{"compound": "Sr₂BeP₂", "space_group": "Cmc2₁", "method": "r2SCAN", "C11 [GPa]": 122, "C12 [GPa]": 27.5, "C13 [GPa]": 19.6, "C22 [GPa]": 79.3, "C23 [GPa]": 42.6, "C33 [GPa]": 62.4}
{"compound": "C₉H₈MgN₂O₆", "space_group": "Cc", "method": "r2SCAN+rVV10", "C46 [GPa]": 3.3}
{"compound": "YCu₂Si", "space_group": "Cmcm", "method": "r2SCAN", "C11 [GPa]": 185, "C12 [GPa]": 79.4, "C13 [GPa]": 102, "C22 [GPa]": 193, "C23 [GPa]": 35.6, "C33 [GPa]": 167}
{"compound": "Cu₅Au₄Al", "space_group": "P-1", "method": "r2SCAN", "C24 [GPa]": -6.0, "C25 [GPa]": 7.8, "C26 [GPa]": 12.5, "C34 [GPa]": -8.3, "C35 [GPa]": -16.3, "C36 [GPa]": 0.1}
{"compound": "CsCl-type NiAl", "lab value": "C11 = 204.6 GPa (single crystal), C12 = 135.4 GPa (single crystal), C44 = 116.8 GPa (single crystal)", "method": "r2SCAN", "C11 [GPa]": 234, "C12 [GPa]": 150, "C44 [GPa]": 134}
{"compound": "NaGeNbO₅", "space_group": "P2₁/c", "method": "r2SCAN", "C11 [GPa]": 88.6, "C12 [GPa]": 54.6, "C13 [GPa]": 50.5, "C22 [GPa]": 201, "C23 [GPa]": 67.0, "C33 [GPa]": 159}
{"compound": "Pt₂ZnAl", "space_group": "I4/mmm", "method": "r2SCAN", "C11 [GPa]": 286, "C12 [GPa]": 176, "C13 [GPa]": 163, "C33 [GPa]": 273, "C44 [GPa]": 84.1, "C66 [GPa]": 136}
{"compound": "Mn₄FeO₈", "space_group": "C2/m", "method": "r2SCAN+U", "C44 [GPa]": 22.8, "C55 [GPa]": 35.3, "C66 [GPa]": 92.9, "C15 [GPa]": 4.8, "C25 [GPa]": 3.5, "C35 [GPa]": 12.9}